Simulation summary

Sr2Li2CoO2S2 (I4/mmm); PBEsol; single-crystal elastic constant C13: 40.67 GPa; single-crystal elastic constant C33: 99.95 GPa; single-crystal elastic constant C44: 41.12 GPa; maximum atom-resolved spin moment: 1.623 Bohr magnetons; Voigt-Reuss-Hill Poisson ratio ν_VRH: 0.245; speed of sound (longitudinal, polycrystalline): 5.726 km/s
Al2S3 (Pbcn); PBEsol (remark: without LO-TO splitting); highest phonon wavenumber at q = 0 (without LO–TO splitting): 436 cm⁻¹
PtPN (P2_13); HSE06; average volume per atom: 12.0 A^3/atom
KScMnCl6 (P312); r2SCAN; formation energy from the elements: -2.17 eV atom⁻¹
NaSr2InI4Br2 (P1); GAM (remark: doubtful: it includes the strain energy of another functional's geometry); excess enthalpy over a mechanical mixture of R3 NaSr2InBr6 and R3 NaSr2InI6: 5.168 meV/atom
Mg4ZnO5 (R-3m); PBEsol; average volume per atom: 9.4 A^3/atom
HfMoN2 (Pmma); PBEsol; formation energy from the elements: -1.15 eV atom⁻¹
AgCuCdSiSe4 (I-4); LDA; theoretical VBM–CBM gap: 0.22 eV
Ag2MgSnCl6 (R3); PBEsol; εs: 14.7
MgZr2Ir3 (P4/mmm); BEEF-vdW; formation energy from the elements: -0.78 eV atom⁻¹
Ag2S3 (Fdd2); PBEsol; frequency of the lowest Γ-point optical mode (negative values denote imaginary frequencies): 10.73 cm⁻¹
NiAs-type scandium monotelluride (P6_3/mmc), +1.5% [11-20] uniaxial strain; r2SCAN; frequency of the lowest Γ-point optical mode (negative values denote imaginary frequencies): 118.5 cm⁻¹
Ir4Ga3Ge (P4/mmm); r2SCAN; formation energy from the elements: -0.28 eV atom⁻¹
CoSiO3 (Pmma); PBEsol+SOC; maximum atom-resolved spin moment: 2.577 Bohr magnetons; largest single-atom μ_orb (magnitude): 0.264 Bohr magnetons
TiNbAlC (P-3m1); PBEsol+DMFT; theoretical VBM–CBM gap: 0.00 eV
MgYScHfO6 (R3), under biaxial strain of -3.6% in the (0001) plane; r2SCAN; average volume per atom: 11.6 A^3/atom
Sr2CdBi2 (Cmc21); HSE06; average volume per atom: 35.8 A^3/atom
K5AuO2Te (P4/mmm); PET-OMAD-S (machine-learned potential); frequency of the lowest Γ-point optical mode (negative values denote imaginary frequencies): 59.55 cm⁻¹; average κL at 300 K: 1.319 W/(m K); lattice contribution to the thermal conductivity normal to the c axis at 300 K: 1.318 W/(m K); κph ∥ c at 300 K: 1.321 W/(m K); average κL at 300 K (isotopically pure): 1.324 W/(m K)
TiPtS2Se2 (C2/m), on the lattice of SnPtS2Se2; HSE06; theoretical VBM–CBM gap: 0.78 eV
Ac2YTl3Te6 (C2/m), under biaxial strain of +1% in the (010) plane; HSE06; lattice parameter along the a axis: 8.209 Å; lattice constant b: 13.97 Å; lattice parameter c: 8.671 Å; volumetric mass density: 6.765 g/cm3; ⟨dNN⟩: 3.254 Å; shortest bond length from Te to its first coordination sphere: 3.126 Å
trigonal elemental selenium (P3_121), under biaxial strain of +4.5% in the (0001) plane; r2SCAN+D3(BJ); lattice parameter c: 4.937 Å; volumetric mass density: 4.522 g/cm3; ⟨dNN⟩: 2.371 Å; shortest bond length from Se to its first coordination sphere: 2.371 Å; longest Se bond length in the first coordination shell: 2.371 Å; strain along the (0001) plane normal: -1.667 % [observed: unstrained Se (gray (metallic), hexagonal, P3121): density 4.81 g/cm³ (293 K); unstrained Se (hexagonal (hP3), P3121): a = 4.366, c = 4.959 Å]
Ir2CuNiAl4 (C222); PBEsol; average volume per atom: 13.1 A^3/atom
Na2In2S3Te (C2); PBEsol; reciprocal of the direction-averaged inverse hole effective mass: 0.560 mₑ; G_VRH: 7.84 GPa; aggregate Young's modulus Y (VRH): 21.29 GPa; Voigt-Reuss-Hill Poisson ratio ν_VRH: 0.357; speed of sound (longitudinal, polycrystalline): 3.111 km/s
Pt2CoAl (P4/mmm); HSE12 (remark: without LO-TO splitting); highest phonon wavenumber at q = 0 (without LO–TO splitting): 254 cm⁻¹